DFT results

At the r2SCAN+rVV10 level, SnSrSeS in P4mm shows a formation energy of -1.5 eV/atom.

At the r2SCAN meta-GGA level, SeO2 in P42/mbc shows a highest Γ-point phonon frequency without LO–TO splitting of 944 cm⁻¹, a position of the strongest Raman peak between 120 and 400 cm⁻¹ of 246 cm⁻¹, a Raman efficiency of the most intense line between 120 and 400 cm⁻¹ of 455.2 10⁻⁹ per cm and steradian, a Raman efficiency summed over all non-longitudinal modes between 120 and 400 cm⁻¹ of 1163.2 10⁻⁹ per cm and steradian and a peak area of the strongest Raman mode in the 120–400 cm⁻¹ region normalized to the area of the entire spectrum of 16 %.

At the PBEsol, Reuss's bound at 300 K level, Ir7Mg4As6 in Im-3m shows a BR (300 K, PBEsol) of 166.5 GPa.

At the r2SCAN+rVV10 level, pyrite-type magnesium ditelluride in Pa-3 shows a formation energy of -0.7 eV/atom.

At the r2SCAN+rVV10 level, β-TeI in C2/m shows a crystallographic density Dx of 5.46 g/cm3, an E_compound − E_competing phases of 0 meV per atom and a cohesive energy of 2.07 eV/atom. When it is measured, the density is 5.56 g/cm³ (β, single crystal, X-ray density, X-ray diffraction).

At the r2SCAN meta-GGA level, BePt in P2_13 shows a solar absorption efficiency of a flat surface of 38 %, a plasmonic quality factor −ε1/ε2 at 633 nm of 0.32, a reflectivity R(λ = 633 nm) of 63 %, a visible light transmission (VLT) at 10 nm film thickness of 21 %, a reflectance difference between polarizations at 633 nm of 0 points and a second-highest principal plasma energy divided by the highest of 1.

According to r2SCAN meta-GGA, W2AlB6 in R-3m has a V/N of 9 Å³/atom.

According to r2SCAN+rVV10, Rb2ZrS3 in Cmcm has a theoretical volume deformation potential aV of the bandgap of 1.78 eV, a bandgap shift per unit pressure of -67.4 meV per GPa and a theoretical derivative of the smallest direct bandgap with respect to ln V of 1.78 eV.